Calculated properties

Within DFT (PBEsol), LiRhSi2 (P2_1/m, No. 11) is found to have a mean distance from the Li site to its 13 nearest neighbours of 2.839 Å.